Calculated properties

## O vacancy with 2 added Cl atoms near the amorphous HfO2/amorphous In2O3 interface, 0.6 Å into the amorphous In2O3 from interface 1
TASK results
remark: one site in one model; a metastable level in HSE06; the glass itself may hold the carrier; includes a wider rearrangement of the stack; the same calculation in HSE06 missed its lab check
(+2/+1) charge transition level above the a-In2O3 VBM: 0.29 eV
(+1/0) charge transition level above the a-In2O3 VBM: 0.27 eV